r2SCAN gives Cl substituting for Al at the Σ5 (310)[001] symmetric tilt grain boundary in L12 Al3Sc (substituting for Al 0.9 Å from the boundary plane, one solute atom per 1.06 nm²) (remark: not checked against measurements) a segregation energy E_seg (zero: solute substituting in bulk Al3Sc, negative: bound) of -1.72 eV.